VASP (PBE-D3) run on SiO2 in the SSZ-35 (STF) framework at 2 bar and 308 K, CF4, no co-adsorbates finished: barrier to diffusion through the crystal = 2.00 RT, log10 of the zero-pressure isotherm slope (Henry constant) in mmol/(g bar) = 0.600